Computed values

| crystal | space group | method | remark | result |
|---|---|---|---|---|
| KNaLi2Be4Sb2P2 | Cm | GGA-PBEsol | - | mass per unit volume 3.172 g/cm3; mean nearest-neighbor separation 2.432 Å; lattice parameter a 17.51 Å; cell length b 3.871 Å; c-axis lattice parameter 6.782 Å; lattice angle β of the conventional cell 108.1 ° |
| ordered Cd0.8Zn0.2S | I-4m2 | HSE | - | mass per unit volume 4.615 g/cm3; mean nearest-neighbor separation 2.495 Å; lattice parameter a 4.083 Å; c-axis lattice parameter 29.16 Å; mean S-site bond distance (CN = 4) 2.510 Å |
| BAlPSb | R3m | r²SCAN | - | mass per unit volume 4.046 g/cm3; mean nearest-neighbor separation 2.157 Å; lattice parameter a 3.785 Å; c-axis lattice parameter 18.91 Å; mean B-site bond distance (CN = 4) 2.237 Å |
| CaGe2Si2 | P6_3/mmc | GGA-PBEsol | - | mass per unit volume 4.038 g/cm3; mean nearest-neighbor separation 2.565 Å; lattice parameter a 4.440 Å; c-axis lattice parameter 11.63 Å; mean Ge-site bond distance (CN = 4) 2.537 Å |
| CaMgRh2O2 | Fmmm | GGA-PBEsol | - | mass per unit volume 5.951 g/cm3; c-axis lattice parameter 11.85 Å |
| MgZn5 | P-6m2 | r²SCAN | - | mass per unit volume 6.344 g/cm3; mean nearest-neighbor separation 2.691 Å; lattice parameter a 2.860 Å; c-axis lattice parameter 12.97 Å; mean Zn-site bond distance (CN = 12) 2.779 Å |
| V4FeCo5Al2 | I4/mmm | GGA-PBEsol | - | mass per unit volume 7.299 g/cm3; mean nearest-neighbor separation 2.448 Å; lattice parameter a 4.007 Å; c-axis lattice parameter 17.24 Å; mean nearest-neighbour (NN) distance of iron for a coordination number of 14 2.619 Å; mean nearest-neighbour (NN) distance of cobalt for a coordination number of 14 2.631 Å |
| La3In2Al | P-3m1 | r²SCAN | - | mass per unit volume 6.215 g/cm3; mean nearest-neighbor separation 3.370 Å; lattice parameter a 5.533 Å; c-axis lattice parameter 6.785 Å; mean Al-site bond distance (CN = 8) 3.375 Å |
| YRhZn | Cmcm | r²SCAN | - | mass per unit volume 7.592 g/cm3; mean nearest-neighbor separation 2.708 Å; lattice parameter a 4.118 Å; cell length b 9.806 Å; c-axis lattice parameter 5.572 Å; mean Rh-site bond distance (CN = 11) 2.882 Å |
| Ta4Cu3AgAl4 | P2/m | r²SCAN | - | mass per unit volume 10.57 g/cm3; mean nearest-neighbor separation 2.597 Å; lattice parameter a 4.976 Å; cell length b 5.098 Å; c-axis lattice parameter 7.002 Å; lattice angle β of the conventional cell 90.40 ° |
| Ta8Co3Si | P422 | r²SCAN | - | mass per unit volume 14.71 g/cm3; mean nearest-neighbor separation 2.551 Å; lattice parameter a 6.115 Å; c-axis lattice parameter 4.987 Å; mean nearest-neighbour (NN) distance of silicon for a coordination number of 10 2.614 Å; mean nearest-neighbour (NN) distance of cobalt for a coordination number of 10 2.580 Å |
| VTiS3Se | P3m1 | rVV10 | - | mass per unit volume 3.895 g/cm3; mean nearest-neighbor separation 2.434 Å; lattice parameter a 3.398 Å; c-axis lattice parameter 11.68 Å; mean Ti-site bond distance (CN = 6) 2.435 Å |
| Mn2HgSeTe2 | Cm | HSE | not the ground state | mass per unit volume 5.694 g/cm3; mean nearest-neighbor separation 2.665 Å; lattice parameter a 14.77 Å; cell length b 4.484 Å; c-axis lattice parameter 6.273 Å; lattice angle β of the conventional cell 115.2 ° |
| MoSnPtS6 | Cm | r2SCAN+rVV10 | - | mass per unit volume 5.392 g/cm3; mean nearest-neighbor separation 2.393 Å; lattice parameter a 18.86 Å; cell length b 3.502 Å; c-axis lattice parameter 5.616 Å; lattice angle β of the conventional cell 91.94 ° |
| MgZn2Te3 | P3m1 | r²SCAN | - | mass per unit volume 4.921 g/cm3; mean nearest-neighbor separation 2.670 Å; lattice parameter a 4.395 Å; c-axis lattice parameter 10.85 Å; mean Zn-site bond distance (CN = 4) 2.670 Å |
| NaClF6 | R-3 | GGA-PBEsol | - | mass per unit volume 2.645 g/cm3; mean nearest-neighbor separation 1.889 Å |
| ScAuO | P4/nmm | r²SCAN | - | mass per unit volume 9.319 g/cm3; mean nearest-neighbor separation 2.329 Å; lattice parameter a 3.664 Å; c-axis lattice parameter 6.846 Å; mean Sc-site bond distance (CN = 4) 2.085 Å |
| BaLa2Zn2 | Cmmm | r²SCAN | - | mass per unit volume 5.409 g/cm3; mean nearest-neighbor separation 3.146 Å; lattice parameter a 4.578 Å; cell length b 18.56 Å; c-axis lattice parameter 3.945 Å; mean La-site bond distance (CN = 6) 3.174 Å |
| Ga4NPSbAs | I-4 | r²SCAN | - | mass per unit volume 5.458 g/cm3; mean nearest-neighbor separation 2.182 Å; lattice parameter a 5.464 Å; c-axis lattice parameter 10.61 Å; mean first-shell distance ⟨R⟩ for the Ga site 2.001 Å |
| ordered VSe0.75S1.25 | Cm | rVV10 | - | mass per unit volume 4.408 g/cm3; mean nearest-neighbor separation 2.401 Å; lattice parameter a 11.45 Å; cell length b 6.597 Å; c-axis lattice parameter 5.994 Å; lattice angle β of the conventional cell 90.76 ° |
| Au2Ga2Se3S | Cm | r²SCAN | - | mass per unit volume 6.405 g/cm3; mean nearest-neighbor separation 2.369 Å; lattice parameter a 7.884 Å; cell length b 7.901 Å; c-axis lattice parameter 7.706 Å; lattice angle β of the conventional cell 119.9 ° |
| HfPtCu4 | F-43m | r²SCAN | - | mass per unit volume 13.12 g/cm3; mean nearest-neighbor separation 2.545 Å; lattice parameter a 6.824 Å; mean Pt-site bond distance (CN = 16) 2.860 Å |
| NiAg4 | I4/m | r²SCAN | - | mass per unit volume 10.28 g/cm3; mean nearest-neighbor separation 2.783 Å; lattice parameter a 6.316 Å; c-axis lattice parameter 3.972 Å; mean nearest-neighbour (NN) distance of silver for a coordination number of 12 2.822 Å |
| Ga2Al5As5Bi2 | R3m | r²SCAN | - | mass per unit volume 5.014 g/cm3; mean nearest-neighbor separation 2.504 Å; lattice parameter a 4.142 Å; c-axis lattice parameter 71.36 Å; mean Bi-site bond distance (CN = 4) 2.656 Å |
| Ti2Cu2InGa | P-6m2 | r²SCAN | - | mass per unit volume 7.302 g/cm3; mean nearest-neighbor separation 2.584 Å; lattice parameter a 4.318 Å; c-axis lattice parameter 5.738 Å; mean Cu-site bond distance (CN = 11) 2.771 Å |
| YAuS2 | R-3m | r²SCAN | - | mass per unit volume 5.445 g/cm3; mean nearest-neighbor separation 2.398 Å; lattice parameter a 4.097 Å; c-axis lattice parameter 22.03 Å; mean S-site bond distance (CN = 4) 2.628 Å |
| RbBiIn2Cl6 | R3 | GGA-PBEsol | - | mass per unit volume 3.536 g/cm3; mean nearest-neighbor separation 2.843 Å; lattice parameter a 7.797 Å; c-axis lattice parameter 19.72 Å; mean Bi-site bond distance (CN = 6) 2.720 Å |
| Y4NbV3Si4 | I-42m | r²SCAN | doubtful | mass per unit volume 5.039 g/cm3; mean nearest-neighbor separation 2.699 Å; lattice parameter a 5.528 Å; c-axis lattice parameter 15.39 Å; mean Y-site bond distance (CN = 5) 2.998 Å |
| TaAu3 | P-6m2 | r²SCAN | - | mass per unit volume 18.16 g/cm3; mean nearest-neighbor separation 2.866 Å; lattice parameter a 2.942 Å; c-axis lattice parameter 9.417 Å; closest interatomic contact involving gold 2.840 Å |
| Sr5MgN2Sb2 | I4/mmm | r²SCAN | - | mass per unit volume 4.696 g/cm3; mean nearest-neighbor separation 2.657 Å; lattice parameter a 7.425 Å; c-axis lattice parameter 9.416 Å; mean nearest-neighbour (NN) distance of strontium for a coordination number of 2 2.622 Å; mean nearest-neighbour (NN) distance of magnesium for a coordination number of 2 2.137 Å |
| V3Mo2 | I4/mmm | r²SCAN | - | mass per unit volume 8.130 g/cm3; mean nearest-neighbor separation 2.626 Å; lattice parameter a 3.049 Å; c-axis lattice parameter 15.14 Å; mean V-site bond distance (CN = 14) 2.809 Å |
| V2Ru | P-3m1 | r²SCAN | - | mass per unit volume 8.518 g/cm3; mean nearest-neighbor separation 2.555 Å; lattice parameter a 4.210 Å; c-axis lattice parameter 5.154 Å; mean V-site bond distance (CN = 14) 2.748 Å |